Computed values

the gas-phase dissociation Ta(NtBu)F⁻ → TaF + NtBu⁻; ωB97M-V//ωB97X-D3(BJ) (remark: not checked against measurements); dissociation energy D_0 6.82 eV
wurtzite AlN [P6_3mc], (Vac_N + C_N) complex, global-minimum configuration found for each charge state; DD-r2SCAN (remark: not checked against measurements); relaxation volume ΔV_rel of the +1 charge state, Fermi energy at the valence band edge 6.2 Å^3; relaxation volume in charge state +1 with the Fermi level at the conduction band minimum 13.2 Å^3; dE_f/dε_∥ ((001) biaxial strain, tension positive, charge state +1, E_F = E_VBM) -105 meV/%; minimum ∂E_form/∂ε over orientations, uniaxial tension along [100] with lateral relaxation, charge state +1, Fermi level at E_v -42 meV/%; max. dE_f/dε over orientations (uniaxial stress ∥ [100], tensile ε > 0, q = +1, E_F = E_VBM) -28 meV/%
gaseous C7F7 (SMILES F[C](F)c1c(F)c(F)c(F)c(F)c1F); ωB97M-V//ωB97X-D3(BJ) (remark: not checked against measurements); adiabatic ionisation potential (AIP) 7.50 eV
a-InGaZnO4 (low density, 4.75 g/cc), O atom (bonded to 1 In, 1 Ga and 2 Zn; 3.31 Å from the defect) at an O vacancy holding one H (charge +1; as H on metal; the missing O was bonded to 1 In and 2 Ga; nearest metals In at 2.0 Å, Ga at 2.7 Å, Ga at 2.9 Å, Zn at 3.2 Å and Zn at 3.3 Å); HSE06 on r2SCAN geometries (remark: such values missed their lab check; a learned potential made the glass; includes a lasting rearrangement of the glass); electric quadrupole coupling constant C_Q of the O-17 nucleus -2.32 MHz
reaction HCl* → Cl* + H* on Si-terminated tetragonal MoSi2(112) precovered with 8.1 Cl per nm², 1.24 nm² surface supercell; harmonic transition-state theory on r2SCAN+rVV10//rev-vdW-DF2 (remark: the same calculation in rev-vdW-DF2 missed its lab check on clean surfaces' barriers; the surface itself rearranges; the layer rearranges into a lower form than its reference; the layer has a lower arrangement that the search missed; counts from the reactant's rearranged layer; the top may be too high, as its layer is in a higher form than the reactant's; may include a further rebuilding of the surface); 200 °C forward rate constant, log10(k/s⁻¹) 4.4; 300 °C forward rate constant, log10(k/s⁻¹) 5.6; 400 °C forward rate constant, log10(k/s⁻¹) 6.4
amorphous In-Ga-Zn-O (In:Ga:Zn = 4:2:3), O atom (bonded to 1 In and 2 Ga at 1.85 to 2.08 Å), quenched sample no. 4, free of defects; LAK on r2SCAN geometries (remark: such values missed their lab check; a learned potential made the glass); electric quadrupole coupling constant C_Q of the O-17 nucleus 6.18 MHz
e + HfOI → I + HfO+ + 2e (dissociative ionization, gas phase); CCSD(T)//ωB97X-D3(BJ) (remark: not checked against measurements); reaction threshold energy from thermochemistry at 0 K 10.48 eV
Mo [Im-3m], (533) facet, unreconstructed (211) vicinal; DFT (PBEsol) (remark: not checked against measurements); E_vac − E_F 4.11 eV [lab value: Mo (Im-3m): work function = 4.53 eV (one particular crystal face)]
LaF3(0001), reaction La(C2H5)* + F* + C2H6(g) → La(C2H5)2* + HF(g) at a top La atom (originally bonded to 9 F), surface unit cell of 1.33 nm²; RPBE//r2SCAN+rVV10 (remark: not checked against measurements; a state may be metastable); ligand uptake energy (negative = exothermic) 3.41 eV
gaseous W(CO)4, name: tetracarbonyltungsten; ωB97M-V//ωB97X-D3(BJ) (remark: not checked against measurements; far from the other functionals); adiabatic ionisation potential (AIP) 7.83 eV
PtCu3 [Pm-3m], (111) surface orientation, [10-1] transport direction, no grain boundaries, purely diffuse surface scattering; r2SCAN + a Boltzmann size-effect model (remark: not checked against measurements; its bulk resistivity comes from a calculation that missed its lab check); resistivity of a 5 nm wide square wire at 295 K 21.9 μΩ·cm; resistivity of a 10 nm wide square wire at 295 K 12.5 μΩ·cm; resistivity of a 20 nm wide square wire at 295 K 7.78 μΩ·cm
amorphous SiO2 with 4.1 OH per nm², band of the Si-H stretch of SiH3 bonded to O (the lower in wavenumber of 2 such; one mode per cell) at the reacting site before the step O-H* + O-SiH3* → (O)2SiH2* + H2 (earlier: SiH3(NiPr2) binds at O-H and loses NiPr2 as HNiPr2), 1.5 nm² cell; DFT (PBEsol) (remark: one small patch, and a learned potential made the glass); ⟨d⟩ of the stretching bonds 1.501 Å
amorphous Al2O3 with 7.2 OH per nm², reaction MoCl5 → MoCl4* + Cl* at a full inhibitor layer of hexafluoroacetylacetone (enol) (bound by Hhfac + OH* → C5HO2F6* + H2O; 2.7 per nm²), 1.11 nm² cell; r2SCAN+rVV10 (remark: an unconfirmed saddle; one patch of a glass that a learned potential made; the slab has a lower form); r‡(Mo–O) for the reacting atoms 2.06 Å; r‡(Cl–Al) for the reacting atoms 2.26 Å; r‡(Mo–Cl) for the reacting atoms 2.53 Å; r‡(O–Al) for the reacting atoms 2.35 Å
amorphous In-Ga-Zn-O (In:Ga:Zn = 5:1:6), O atom (bonded to 2 In and 2 Zn; 2.86 Å from the defect) at an O vacancy holding one H (charge -1; as H on metal; the missing O was bonded to 1 In, 1 Ga and 1 Zn; nearest metals In at 1.7 Å, In at 2.0 Å, In at 2.3 Å, Zn at 2.3 Å and Zn at 3.7 Å); LAK on r2SCAN geometries (remark: such values missed their lab check; a learned potential made the glass; the structure isn't a minimum in HSE06; metals trap two of the electrons, and in HSE06 such forms are almost never as stable as charge +1); electric quadrupole coupling constant C_Q of the O-17 nucleus 4.23 MHz
(In, Cl) co-doped rutile TiO2 with 1 In replacing Ti and 1 Cl replacing O in 8 formula units, lowest-energy configuration found, relaxed to zero stress, space group Cm, parent rutile axes with a ≤ b; r2SCAN+rVV10 (remark: not checked against measurements; undoped rutile TiO2 comes out much too soft; includes local shifts around the defects); average Ti polar off-centering along a 0.085 Å; average polar displacement of Ti along b 0.078 Å; average polar shift of Ti in the c direction 0.000 Å
diamond-cubic Ge [Fd-3m], Mo on Ge's site, neutral, 2 unpaired electrons; HSE06 hybrid DFT (remark: from a small supercell, whose images affect the defect strongly); onsite force constant Φ_ii of the molybdenum atom along any direction 13.2 eV/Å²